DFT results

| compound | case | functional | remark | log10 of the rate constant of the reaction from the adsorbed state in s⁻¹ (250 °C) |
|---|---|---|---|---|
| a-SiO$_{2}$ (4.1 OH/nm²) | reaction O-[C3H9Si]* + Ir(MeCp)(chd) → O-Ir(chd)* + [C3H9Si]MeCp (Ir(MeCp)(chd) = (1,3-cyclohexadiene)(methylcyclopentadienyl)iridium) at a full inhibitor layer of (dimethylamino)trimethylsilane (bound by SiMe3(NMe2) + H* → SiC3H9* + C2H7N; 2.8 per nm²), less one molecule per cell,, surface cell area 1.45 nm², p = 10 Pa | transition-state theory on HSE06-D3(BJ)//r2SCAN+rVV10 | not checked against measurements; from a constrained structure, not a true saddle; one patch of a glass that a learned potential made; the slab has a lower form; with estimated vibrations | -22.0 |
| a-HfO$_{2}$ (6.7 OH/nm²) | reaction O-[C3H9Si]* + InMe3 → O-InMe2* + [C3H9Si]Me (InMe3 = trimethylindium) at a full inhibitor layer of (dimethylamino)trimethylsilane (bound by SiMe3(NMe2) + H* → SiC3H9* + C2H7N; 2.5 per nm²), surface cell area 1.19 nm², p = 10 Pa | transition-state theory on optB88-vdW//r2SCAN+rVV10 | not checked against measurements; from a constrained structure, not a true saddle; one patch of a glass that a learned potential made; with estimated vibrations | -2.8 |
| bare (110) face of tungsten | reaction [C4H7O]* + Mo(cht)(CO)3 → [C4H7O]Mo(cht)(CO)2* + CO (Mo(cht)(CO)3 = tricarbonyl(cycloheptatriene)molybdenum) at a full inhibitor layer of butanal (bound by butanal → C4H7O* + ½ H2; 4.0 per nm²), surface cell area 1.48 nm², p = 10 Pa | transition-state theory on rev-vdW-DF2//r2SCAN+rVV10 | not checked against measurements; a spectator ligand has slipped on or left its metal; an unconfirmed saddle; the top may be a constrained point on the way into the layer; with estimated vibrations | -12.0 |